DFT results

formula, system, method, remark, result
4-atom Ru cluster on the Ru(0001) surface, "lowest-energy structure found, unreacted with the surface", r2SCAN+rVV10, "this method missed its lab check; a larger cell may hold a lower, longer shape", per-atom dissociation energy of the supported cluster into isolated adatoms 0.37 eV; energy to remove one atom from the cluster as an isolated adatom 0.50 eV; ΔE per atom relative to bulk metal 1.03 eV; binding energy per atom relative to free atoms (positive = bound) 5.64 eV; energy required to break up into separate 2- and 2-atom clusters on the surface 1.03 eV
"W_6 on O-terminated TiN(111), O filling every site of the next N layer", "lowest-energy structure found, unreacted with the surface", PBEsol, the same calculation in r2SCAN+rVV10 missed its lab check; an idealized termination, per-atom dissociation energy of the supported cluster into isolated adatoms 1.13 eV; ΔE per atom relative to bulk metal 2.97 eV; binding energy per atom relative to free atoms (positive = bound) 6.18 eV
W_6 supported on α-cristobalite SiO2(101) at a surface NH2 coverage of 4.9 nm⁻², "lowest-energy structure found, unreacted with the surface", PBEsol, "the same calculation in r2SCAN+rVV10 missed its lab check; may include a change of the surface itself; rests on an intact structure that is metastable against reacting with the surface; the surface is metastable, as it has a lower form", per-atom dissociation energy of the supported cluster into isolated adatoms 4.43 eV; energy to remove one atom from the cluster as an isolated adatom 5.68 eV; ΔE per atom relative to bulk metal 3.45 eV; binding energy per atom relative to free atoms (positive = bound) 5.70 eV; energy required to break up into separate 4- and 2-atom clusters on the surface 6.20 eV; energy required to break up into separate 3- and 3-atom clusters on the surface 6.90 eV
2-atom W cluster on Si(100)-(2×1):H with one H on each dimer atom, "most stable structure found, including reactions with the surface", PBEsol, "the same calculation in r2SCAN+rVV10 missed its lab check; an atom lies within the surface; includes the cost of raising sunken adatoms to the surface; it reacts with the surface, and a lower structure may well be missing", per-atom dissociation energy of the supported cluster into isolated adatoms 0.97 eV
In_5 cluster on monolayer MoS2, "lowest-energy structure found, unreacted with the surface", PBEsol, "the same calculation in r2SCAN+rVV10 missed its lab check; a larger cell may hold a lower, longer shape", per-atom dissociation energy of the supported cluster into isolated adatoms 0.56 eV; energy to remove one atom from the cluster as an isolated adatom 0.62 eV; binding energy per atom relative to free atoms (positive = bound) 1.85 eV; energy required to break up into separate 3- and 2-atom clusters on the surface 1.48 eV
Rh cluster of 4 atoms on θ-TaN(0001) with the next N layer fully replaced by NH, "lowest-energy structure found, unreacted with the surface", PBEsol, the same calculation in r2SCAN+rVV10 missed its lab check; rests on an intact structure that is metastable against reacting with the surface; an idealized termination, per-atom dissociation energy of the supported cluster into isolated adatoms 1.10 eV; energy to remove one atom from the cluster as an isolated adatom 1.98 eV; ΔE per atom relative to bulk metal 2.91 eV; binding energy per atom relative to free atoms (positive = bound) 3.76 eV; energy required to break up into separate 2- and 2-atom clusters on the surface 3.14 eV
Ir_4 on monolayer h-BN, "lowest-energy structure found, unreacted with the surface", HSE06+D3(BJ)//r2SCAN+rVV10, the same calculation in r2SCAN+rVV10 missed its lab check, per-atom dissociation energy of the supported cluster into isolated adatoms 2.56 eV; binding energy per atom relative to free atoms (positive = bound) 3.34 eV; energy required to break up into separate 2- and 2-atom clusters on the surface 4.08 eV
clean α-Al2O3(0001) surface with an adsorbed Mg_2 cluster, "lowest-energy structure found, unreacted with the surface", rev-vdW-DF2, the same calculation in r2SCAN+rVV10 missed its lab check, per-atom dissociation energy of the supported cluster into isolated adatoms -0.08 eV; energy to remove one atom from the cluster as an isolated adatom -0.15 eV; ΔE per atom relative to bulk metal 0.21 eV; binding energy per atom relative to free atoms (positive = bound) 1.16 eV